| crystal | symmetry | case | theory | principal EFG component V_zz at Cu [10²¹ V/m²] | asymmetry parameter of the electric field gradient at the copper site | ⁶³Cu quadrupole coupling constant [MHz] | ν_NQR(⁶³Cu) [MHz] |
|---|---|---|---|---|---|---|---|
| Ta2Ni8Cu2Zn5Al3 | R3m | element: Cu | r²SCAN | 1.36 | 0.00 | 7.23 | 3.61 |